Calculated properties

| Formula | Symmetry | System | Theory | Remark | Result |
|---|---|---|---|---|---|
| RhBr3 | - | substitutional sulfur impurity at the bromine site in a sheet, 1 in every 24 substituted | HSE06 | - | calculated widest gap near the Fermi level 1.940 eV; calculated gap between filled and empty levels 1.940 eV; net spin moment of the cell 1 μB; largest spin moment on one atom 0.502 μB |
| CsNa2As | Pmmn | - | HISS | - | calculated widest gap near the Fermi level 0.964 eV; calculated gap between filled and empty levels 0.964 eV |
| MgV2ZrO6 | R3, no. 146 | neutral oxygen vacancy (site 2 of 2), cell size N_atoms = 40 | HSEsol | doubtful | calculated widest gap near the Fermi level 0.960 eV |
| RbHS | P21/m, no. 11 | neutral hydrogen vacancy, cell size N_atoms = 36 | B1WC | - | calculated widest gap near the Fermi level 2.659 eV; calculated gap between filled and empty levels 1.581 eV; net spin moment of the cell 1 μB |
| K2FeC4O4 | Fddd, no. 70 | neutral carbon self-interstitial, cell size N_atoms = 44 | DD-r2SCANH | - | calculated widest gap near the Fermi level 4.584 eV; calculated gap between filled and empty levels 4.584 eV |
| HfSn2S3Se3 | - | Pb substituting for Sn (next to 4 S and 2 Se) in a sheet, 10% Pb | HSE06 | - | calculated widest gap near the Fermi level 0.980 eV; calculated gap between filled and empty levels 0.980 eV |
| AgFeF4 | Cmcm, no. 63 | substitutional tin impurity at the iron site, 1 in every 6 substituted | HSE12s | not the ground state | calculated widest gap near the Fermi level 2.062 eV; calculated gap between filled and empty levels 1.818 eV; net spin moment of the cell 24 μB; largest spin moment on one atom 4.323 μB |
| InTaO4 | Pnc2, no. 30 | neutral oxygen self-interstitial, cell size N_atoms = 24 | TASK | - | calculated widest gap near the Fermi level 4.370 eV; calculated gap between filled and empty levels 4.370 eV |